Simulation summary

We ran harmonic transition-state theory on r²SCAN+rVV10//rev-vdW-DF2 on the reaction TiO(CH3CH(CH3)O)3* → TiO(CH3CH(CH3)O)2* + CH3CH(CH3)O* on N/Ti-terminated TiN(100) (remark: the same calculation in rev-vdW-DF2 missed its lab check on barriers) and found that its log10(k_f/s⁻¹) at 200 °C is -3.4, its log10(k_f/s⁻¹) at 300 °C is -0.5, its log10(k_f/s⁻¹) at 400 °C is 1.5 and its log₁₀(k_−1/s⁻¹), reverse step, per site with θ = 1 for each reacting adsorbate, T = 300 °C is 7.1.
When the elementary step RuO4(ads) → RuO3(ads) + O(ads) on CsCl-structured RuSi(110) terminated by both Ru and Si, at Ru precoverage of 16.5 nm⁻² (0.97 nm² cell) is calculated with harmonic transition-state theory on r²SCAN+rVV10//rev-vdW-DF2 (remark: the same calculation in rev-vdW-DF2 missed its lab check on clean surfaces' barriers; the surface itself rearranges; may include the slab's own magnetism; it may split as it lands; the program warned about an electronic state; may be too fast, as any rise to the separated fragments isn't counted), the log10(k_f/s⁻¹) at 200 °C is 10.9, the log10(k_f/s⁻¹) at 300 °C is 11.2 and the log10(k_f/s⁻¹) at 400 °C is 11.4.
We ran harmonic transition-state theory on RPBE//rev-vdW-DF2 on the reaction Al(CH3CH(CH2)CH3)(hfac)* → Al(hfac)* + CH3CH(CH2)CH3* on Al/Cu-terminated θ-CuAl2(101) (hfac: hexafluoroacetylacetonate) and found that its log10(k_f/s⁻¹) at 200 °C is 3.5, its log10(k_f/s⁻¹) at 300 °C is 5.1, its log10(k_f/s⁻¹) at 400 °C is 6.3 and its log₁₀(k_−1/s⁻¹), reverse step, per site with θ = 1 for each reacting adsorbate, T = 300 °C is 7.2.
We ran harmonic transition-state theory on RPBE//rev-vdW-DF2 on the reaction TiCpCl3* → TiCl3* + (Cp)* on Al-terminated γ-TiAl(110) precovered with 3.7 CH3CH(CH2)CH3 per nm² (1.37 nm² cell) (remark: the surface itself rearranges; the layer rearranges into a higher form than its reference, and a lower one may exist; may include a further rebuilding of the surface; no saddle, and the path may rise further; may be too fast, as any rise to the separated fragments isn't counted; the reactant is unbound in this method, so this means little) and found that its log10(k_f/s⁻¹) at 200 °C is -26.0, its log10(k_f/s⁻¹) at 300 °C is -19.4 and its log10(k_f/s⁻¹) at 400 °C is -14.7.